Ge₃N₈Sn₃ (R3) was studied in DFT-PBE (remark: doubtful), where its harmonic mean of the directional hole effective masses equals 1.718 mₑ.
GeN₄Si₂ (P2₁/m) (+1% [001] uniaxial strain, lateral dimensions fixed) was studied in DFT-PBE, where its harmonic mean of the directional hole effective masses equals 1.196 mₑ, its strain energy per atom equals 1.205 meV/atom and its uniaxial normal stress (compression negative) equals 3.644 GPa.